Crystal, Space group, System, Functional, Result
Cr2TeO6, -, "(001) film, about 9 Å thick, with Se for the outermost O", LDA, net spin moment 0.57 Bohr magnetons per atom
SO3, P2_1/c, "tin replacing sulfur (Sn_S), on 1 of 8 sublattice sites", LDA, total spin magnetic moment of the cell 2 μ_B; largest on-site spin moment 0.512 μ_B